Computed values

| Compound | Space group | System | Functional | Remark | Result |
|---|---|---|---|---|---|
| gaseous Cr(C2H4)(CO)4 | - | name: tetracarbonyl(ethylene)chromium | PBE0-D3(BJ)//ωB97X-D3(BJ) | not checked against measurements; the double hybrid and the other functionals disagree; a ground state's spin is unsure | adiabatic ionization potential 7.47 eV |
| the reaction SiCl2OCH3* → SiClOCH3* + Cl* on Si-terminated ZrSi2(021) (axes c < a < b) | - | - | harmonic transition-state theory on r2SCAN+rVV10//rev-vdW-DF2 | the same calculation in rev-vdW-DF2 missed its lab check on barriers | decadic logarithm of the forward rate coefficient in s⁻¹ at 200 °C 1.9; decadic logarithm of the forward rate coefficient in s⁻¹ at 300 °C 3.8; decadic logarithm of the forward rate coefficient in s⁻¹ at 400 °C 5.1; log10 kb (s⁻¹ per site, unit coverages) at 300 °C 0.0 |
| amorphous phase of In-Ga-Zn-O with 1:1:4 cation stoichiometry | - | O atom (bonded to 1 In and 3 Zn; 3.94 Å from the defect) at an O vacancy with one H 2.1 Å away (charge -1; as H on metal; the missing O was bonded to 1 Ga and 2 Zn; the metals nearest to the vacant site are Ga at 1.5 Å, Zn at 1.6 Å, Zn at 1.9 Å, Ga at 3.3 Å and Zn at 3.4 Å) | r²SCAN | such values missed their lab check; a learned potential made the glass; it may ionize in a larger cell; metals trap two of the electrons, and in HSE06 such forms are almost never as stable as charge +1; the sign means little, as η is near 1 | NQCC C_Q for ¹⁷O 2.28 MHz; EFG asymmetry parameter η 1 |
| amorphous phase of In-Ga-Zn-O with 1:2:1 cation stoichiometry | - | O atom (bonded to 2 Ga and 1 Zn; 3.34 Å from the defect) at interstitial H (charge -1; as a hydroxyl; nearest metals Zn at 2.5 Å, Ga at 2.5 Å, Ga at 2.6 Å, Zn at 2.9 Å and Ga at 3.1 Å) | HSE06 on r2SCAN geometries | such values missed their lab check; a learned potential made the glass; it may ionize in a larger cell; metals trap two of the electrons, and in HSE06 such forms are almost never as stable as charge +1; includes a lasting rearrangement of the glass | NQCC C_Q for ¹⁷O 5.06 MHz |
| H_i in a-SnO2 | - | average for O sites with 4 Sn nearest neighbors | r²SCAN | a learned potential made the glass; not checked against measurements | ΔE_site relative to the average oxygen site (charge +1) 0.35 eV |
| hydrogenated amorphous silicon, with 10% H (modelled as H12Si108) | - | reaction Si-Si + CH3OH → Si-OCH3 + H-Si of one molecule with one Si-Si bond, at one 2.29 Å bond picked as typical, with the attacked Si bonded to 2 H and 2 Si, and the leaving Si to 4 Si at angles of 101°, 103° and 132° to the bond | r2SCAN+rVV10 | a learned potential made the glass; other bonds change too; some cells of the glass have a lower form; the attacked bond doesn't fully break | ZPE(products) − ZPE(free reactant molecule) − ZPE(empty glass) -0.02 eV |
| reaction of Pt(NH2)3F3 with NH3 to form Pt(NH2)4F2 and HF in the gas phase | - | - | r2SCAN-D4//ωB97X-D3(BJ) | the same calculation in ωB97M-V missed its lab check on transition metals' reaction enthalpies; spin-contaminated | heat of reaction ΔH at 298 K 13.9 kJ/mol |
| amorphous gallium-zinc oxide (2:1 Ga:Zn) | - | O atom (bonded to 2 Ga and 1 Zn; 3.91 Å from the defect) at an O vacancy (charge +2; the missing O was bonded to 2 Ga and 1 Zn; nearest metals Ga at 1.9 Å, Ga at 2.0 Å, Zn at 2.0 Å, Zn at 3.2 Å and Ga at 3.3 Å) | HSE06 on r2SCAN geometries | such values missed their lab check; a learned potential made the glass; includes a lasting rearrangement of the glass | NQCC C_Q for ¹⁷O 5.94 MHz |
| AlN | - | Hf–Li defect pair (Hf_Al–Li_Al), charge +1, spin 1, about Cs symmetry, nucleus: N with 2 Al at 1.85 Å, 1 Li at 1.98 Å and 1 Hf at 1.99 Å, 3.22 Å from the atom with the most spin | r2SCAN on HSE06 geometries | in a test radical the isotropic part was over 25% off the all-electron value | isotropic hyperfine parameter A_iso of ¹⁴N 4.12 MHz; nitrogen-14 anisotropic hyperfine parameter (A∥ − a)/2 1.70 MHz |
| α-Al2O3 | R-3c | C–Y defect pair (C_Al–Y_Al), charge 0, spin 1/2, about C1 symmetry, nucleus: O with 1 C at 1.38 Å, 2 Al at 1.94 to 2.17 Å and 1 Y at 2.29 Å, 1.38 Å from the atom with the most spin | DD-PBE0 on HSE06 geometries | - | ¹⁷O hyperfine coupling (Axx + Ayy + Azz)/3 -16.5 MHz; uniaxial hyperfine constant b of the oxygen-17 nucleus (A∥ = a + 2b) -14.7 MHz; oxygen-17 quadrupole coupling constant (QCC) -9.26 MHz; spin density integrated over the atom's Voronoi cell 0.073 electrons |
| monoclinic HfO2 | P2_1/c | Lu–vacancy defect pair (Lu_Hf–V_O), charge 0, spin 1/2, on the O site with 3 Hf at a mean 2.08 Å, about C1 symmetry, nucleus: Hf with 6 O at 2.04 to 2.23 Å, 3.44 Å from the atom with the most spin | HSE06 | - | spin density integrated over the atom's Voronoi cell 0.208 electrons; PAW-sphere s spin population of the atom 0.003 electrons; p contribution to the site's PAW-sphere spin magnetisation 0.006 electrons; atomic d spin population ρd (PAW sphere) 0.090 electrons |
| low-cristobalite SiO2(101) (single-silanol coverage: 4.9 nm⁻²) | - | band of the bend of OH bonded to Si (the lower in wavenumber of 2 such; one mode per cell) at the reacting site after the step O-Ru(C5H5)* + H2O + H2O → O-Ru(OH)* + CpH + H2O (earlier: RuCp2 binds at O-H and loses Cp as CpH), slab model with a cell area of 1.6 nm² | PBEsol | such values missed their lab check in r2SCAN+rVV10; the product may have lower forms | harmonic frequency 950 cm^-1 |
| clean TiN(100) | - | C atom (in C3H7O; bonded to H, O and 2 C) of the adsorbed product of the step Ti(OiPr)4 → Ti(OiPr)3* + OiPr*, adsorption density 0.86 nm⁻² | RPBE ΔSCF on r2SCAN+rVV10 geometries | not checked against measurements; not fully relaxed in its magnetic state; the product may have lower forms; the hole is probably overscreened in this small cell | core-level C 1s binding-energy shift (relative to C bonded to H, O and 2 C in gaseous Ti(OiPr)4, after adding the adsorbate-free surface's work function) -1.62 eV |
| TaSi2 | P6222 | free-standing 0.82 nm diameter [10-10] nanowire, 30 atoms per repeat, as Ta10Si20, 300 K, current along the wire | PBEsol on rescaled r2SCAN geometries | not checked against measurements | ballistic conductance Gb with EF shifted by -0.2 eV 3.06 G₀; ballistic conductance Gb with EF shifted by -0.1 eV 3.12 G₀; ballistic conductance Gb with EF shifted by +0.1 eV 2.90 G₀; ballistic conductance Gb with EF shifted by +0.2 eV 3.21 G₀ |
| 2,3-dimethylbutadiene (dmbd) ligand-loss step Ru(dmbd)(CO)3* → Ru(CO)3* + dmbd* on Ru(10-15) precovered with 5.9 NH per nm² | - | 1.69 nm² cell, dmbd: 2,3-dimethylbutadiene | harmonic transition-state theory on r2SCAN+rVV10//rev-vdW-DF2 | the same calculation in rev-vdW-DF2 missed its lab check on clean surfaces' barriers; the layer rearranges into a higher form than its reference, and a lower one may exist; the search may have missed a lower arrangement of the layer; may be too fast, as any rise to the separated fragments isn't counted | log10 γ (reaction probability per gas-phase collision with the surface, no blocking by the layer, 300 °C) 0.0 |
| zircon-type HfSiO4 | - | Pt replacing Si (Pt_Si), using elemental reference phases for the atomic chemical potentials | HSE06 | a hybrid suits this metal reservoir poorly; not checked against measurements | E_f(q = -2, EF = E_VBM) 18.51 eV; E_f(q = -4, EF = E_VBM) 28.84 eV |